Calculated properties

Q: What does MN15-L give for Sn5Pb2Si3 (R3m)?
A: The electronic density of states near the Fermi level (within about 0.2 eV) is 0.310 states/eV per atom.